Calculated properties

Task: estimate the MACE-MPA-0 (machine-learned potential) result for V2CoNi2Si4 (P3m1).
Answer: shear modulus (Hill average) 54.60 GPa, Young's modulus (Hill average) 146.3 GPa, elastic constant C11 232.5 GPa, elastic constant C12 126.5 GPa, elastic constant C13 113.5 GPa and elastic constant C33 205.4 GPa

Task: estimate the EAM (force field) result for orthorhombic intermetallic W3Ag (Immm, No. 71) (remark: doubtful: it relaxed to a cell whose proportions differ from the given one's by over 8%).
Answer: shear modulus (Hill average) 112.8 GPa, Young's modulus (Hill average) 297.5 GPa, Poisson's ratio (Hill average) 0.319, longitudinal speed of sound in a polycrystal 5.074 km/s, transverse speed of sound in a polycrystal 2.616 km/s and elastic Debye temperature 341.8 K

Task: estimate the PET-MAD-S 1.6 (machine-learned potential) result for BeZn3TeS3 (R3m).
Answer: shear modulus (Hill average) 36.13 GPa, Young's modulus (Hill average) 92.43 GPa, highest zone-centre vibration of the computed cell 493.4 cm⁻¹, energy of mixing from BeZn3Te4 and BeZn3S4 in the P-43m structure 63.20 meV/atom, Poisson's ratio (Hill average) 0.279 and longitudinal speed of sound in a polycrystal 5.176 km/s

Q: What does MACE-MPA-0 (machine-learned potential) give for trigonal intermetallic La3ZnIn2 (P-3m1, No. 164)?
A: The shear modulus (Hill average) is 18.36 GPa, the Young's modulus (Hill average) is 48.72 GPa, the elastic constant C11 is 79.02 GPa, the elastic constant C12 is 34.85 GPa, the elastic constant C13 is 26.45 GPa and the elastic constant C33 is 88.64 GPa.

Q: What does SevenNet-l3i5 (machine-learned potential) give for monoclinic Rb2Cu2ZrS4 (rubidium copper zirconium sulfide) (C2/m, No. 12)?
A: The shear modulus (Hill average) is 22.50 GPa, the Young's modulus (Hill average) is 57.62 GPa, the Poisson's ratio (Hill average) is 0.280, the longitudinal speed of sound in a polycrystal is 4.152 km/s, the transverse speed of sound in a polycrystal is 2.294 km/s and the elastic Debye temperature is 270.3 K.

Q: What does MACE-MPA-0 (machine-learned potential) give for hexagonal Hf3GaN2 (hafnium gallium nitride) (P6_3/mmc, No. 194)?
A: The shear modulus (Hill average) is 94.95 GPa, the Young's modulus (Hill average) is 240.8 GPa, the elastic constant C11 is 300.1 GPa, the elastic constant C12 is 107.6 GPa, the elastic constant C13 is 123.8 GPa and the elastic constant C33 is 251.1 GPa.

Task: estimate the N12 result for rhombohedral BaTiO3 (R3m, No. 160).
Answer: shear modulus (Hill average) 49.28 GPa, Young's modulus (Hill average) 128.6 GPa, elastic constant C11 249.5 GPa, elastic constant C12 70.26 GPa, elastic constant C13 31.13 GPa and elastic constant C33 229.6 GPa
In experiments on BaTiO3 (P4mm), the shear modulus is 38 GPa (ceramic, 298 K, about 99% dense, ultrasonic) and the Young's modulus is 110 GPa (ceramic, poled).

Task: estimate the hybrid DFT (HSE06) result for BaCaP2 (P-6m2).
Answer: shear modulus (Hill average) 28.44 GPa, Young's modulus (Hill average) 70.86 GPa, elastic constant C11 86.57 GPa, elastic constant C12 36.14 GPa, elastic constant C13 21.33 GPa and elastic constant C33 88.55 GPa

Task: estimate the DFT (PBEsol) result for tetragonal NaLiMnBr4 (sodium lithium manganese bromide) (I-4, No. 82).
Answer: shear modulus (Hill average) 1.96 GPa, Young's modulus (Hill average) 5.36 GPa, elastic constant C11 10.69 GPa, elastic constant C12 5.77 GPa, elastic constant C13 6.32 GPa and elastic constant C33 6.49 GPa

Task: estimate the SevenNet-0 (machine-learned potential) result for tetragonal intermetallic Ca4PdAg (P4/mcc, No. 124).
Answer: shear modulus (Hill average) 9.99 GPa, Young's modulus (Hill average) 26.77 GPa, elastic constant C11 52.59 GPa, elastic constant C12 26.74 GPa, elastic constant C13 19.39 GPa and elastic constant C33 29.32 GPa

Task: estimate the DFT (PBEsol) result for tetragonal TiTa2NbC4 (titanium tantalum niobium carbide) (P4/mmm, No. 123).
Answer: shear modulus (Hill average) 223.2 GPa, Young's modulus (Hill average) 543.6 GPa, elastic constant C11 602.7 GPa, elastic constant C12 225.0 GPa, elastic constant C13 129.9 GPa and elastic constant C33 711.5 GPa

Task: estimate the PET-MAD-S 1.6 (machine-learned potential) result for hexagonal Ta8RuAlC6 (tantalum ruthenium aluminum carbide) (P-6m2, No. 187).
Answer: shear modulus (Hill average) 104.7 GPa, Young's modulus (Hill average) 269.5 GPa, elastic constant C11 350.5 GPa, elastic constant C12 127.2 GPa, elastic constant C13 156.5 GPa and elastic constant C33 319.8 GPa

Task: estimate the PET-OMat-S (machine-learned potential) result for monoclinic Sc2TaBC (C2, No. 5).
Answer: shear modulus (Hill average) 78.76 GPa, Young's modulus (Hill average) 192.2 GPa, highest zone-centre vibration of the computed cell 642.5 cm⁻¹, energy of mixing from Sc2TaC2 and Sc2TaB2 in the C2/c structure 0.112 meV/atom, Poisson's ratio (Hill average) 0.220 and longitudinal speed of sound in a polycrystal 5.908 km/s

Task: estimate the PET-OMat-S (machine-learned potential) result for tetragonal intermetallic La4YCu5 (P4/mmm, No. 123).
Answer: shear modulus (Hill average) 20.70 GPa, Young's modulus (Hill average) 55.32 GPa, elastic constant C11 78.70 GPa, elastic constant C12 43.52 GPa, elastic constant C13 44.08 GPa and elastic constant C33 86.07 GPa

Q: What does PET-MAD-S 1.6 (machine-learned potential) give for tetragonal intermetallic CaIr2Sn2 (P4/nmm, No. 129)?
A: The shear modulus (Hill average) is 25.72 GPa, the Young's modulus (Hill average) is 71.92 GPa, the elastic constant C11 is 143.7 GPa, the elastic constant C12 is 96.77 GPa, the elastic constant C13 is 104.2 GPa and the elastic constant C33 is 168.4 GPa.

Q: What does MACE-MPA-0 (machine-learned potential) give for MgGa2HfO6 (R3)?
A: The shear modulus (Hill average) is 70.35 GPa, the Young's modulus (Hill average) is 183.9 GPa, the elastic constant C11 is 285.8 GPa, the elastic constant C12 is 133.7 GPa, the elastic constant C13 is 89.34 GPa and the elastic constant C33 is 244.5 GPa.